Computed values

Within PBE+D3(BJ), triclinic ordered WS₁.₂₅Se₀.₇₅ [P1] is found to have a cell volume per atom of 18.4 Å³ per atom.